## Ga2AgPd (P4/mmm)
DFT-r2SCAN results
density: 9.36 g cm⁻³
E_hull (compound itself excluded from the hull): 126 meV/atom
cohesive energy: 3.38 eV atom⁻¹
electronic DOS g(EF): 0.29 per eV per atom